Computed values

Calculations on BaSrGa₄S₄Se₄ (space group C222, No. 21) (pressurized to 4 GPa) with BEEF-vdW yield a calculated energy gap of 2.15 eV.
With DFT (LDA), we obtain for Sr₂TiAlO₆ (space group Fm3̄m, No. 225) (same cell size and shape as Sr₂ZrAlO₆) a calculated energy gap of 0.00 eV.